With harmonic transition-state theory on r²SCAN+rVV10//rev-vdW-DF2, we obtain for the reaction HfNCl* → HfN* + Cl* on Hf/N-terminated HfN(100) (remark: the same calculation in rev-vdW-DF2 missed its lab check on barriers; the program warned about an electronic state) a log10 k_fwd (s⁻¹) at 200 °C of 4.7, a log10 k_fwd (s⁻¹) at 300 °C of 6.0, a log10 k_fwd (s⁻¹) at 400 °C of 7.0 and a log10 of the site-normalized backward rate constant in s⁻¹ at unit coverages, 300 °C of 9.4.

Calculations on a S atom occupying a N lattice site (SN) in beta-Si3N4 [P63/m, No. 176] (charge -2, spin 1/2, on the N site with 3 Si at a mean 1.74 Å, about C1 symmetry, nucleus: Si with 4 N at 1.70 to 1.75 Å, 5.49 Å from the atom with the most spin) with DD-PBE0 on HSE06 geometries (remark: this charge is never the stable one; the isotropic part lacks core polarization) yield an isotropic hyperfine interaction with the ²⁹Si nucleus of -19.5 MHz and a ²⁹Si anisotropic HFCC A_aniso (A∥ = A_iso + 2A_aniso) of -1.09 MHz.

Calculations on the electron-induced heterolytic cleavage InH3 → InH2⁺ + H⁻ in the gas phase with CCSD(T)//ωB97X-D3(BJ) (remark: not checked against measurements) yield a thermodynamic threshold energy at 0 K of 9.00 eV.

Calculations on the gas-phase ion-pair formation e⁻ + CrO2HEt → CrO2Et⁺ + H⁻ + e⁻ with r²SCAN-D4//ωB97X-D3(BJ) (remark: not checked against measurements) yield a thermodynamic threshold energy at 0 K of 10.55 eV.

With HSE06 on r²SCAN geometries, we obtain for a Zn atom (neighbours O at 1.91 and 1.93 Å; H at 1.64 Å; nearest metal Zn at 2.57 Å; 1.64 Å from the defect) at an O vacancy holding one H (charge -1; as H on metal; the missing O was bonded to 4 Zn; nearest metals Zn at 1.1 Å, Zn at 1.6 Å, Zn at 2.2 Å, Zn at 3.2 Å and Zn at 3.3 Å) in amorphous InGaZnO_x (In/Ga/Zn molar ratio 1/1/4) (remark: such values missed their lab check; a learned potential made the glass; metals trap two of the electrons, and in HSE06 such forms are almost never as stable as charge +1; includes a lasting rearrangement of the glass) a QCC C_Q for Zn-67 of 33.7 MHz and an EFG tensor asymmetry of 0.05.

With LDA on r²SCAN geometries, we obtain for slip along [001] on the (010) plane of NiGe [Pnma, No. 62] (glide-plane interlayer distance 1.72 Å, b the shortest and c the longest cell axis) (remark: not checked against measurements) a γ_usf with in-plane atomic positions held fixed and relaxation along the plane normal of 1819 mJ/m².

Calculations on dissociation of adsorbed SiFI into adsorbed SiI and an adsorbed F atom on Ni-terminated δ-Ni2Si(100) (axes b < a < c) with harmonic transition-state theory on rev-vdW-DF2 (remark: this method missed its lab check on barriers; a bond is so stretched that an adsorbate may be little more than its pieces) yield a log10 of the site-normalized backward rate constant in s⁻¹ at unit coverages, 300 °C of 8.1.

With DD-PBE0 on r²SCAN+rVV10 geometries, we obtain for rutile TiO2 with 2 La for Ti and 1 O vacancy in 16 formula units (lowest arrangement found, stress-free, space group P1) (remark: not checked against measurements; the rutile cell is partly reconstructed; the rutile cell can't hold a distortion that may lower it) a computed energy gap of 3.64 eV.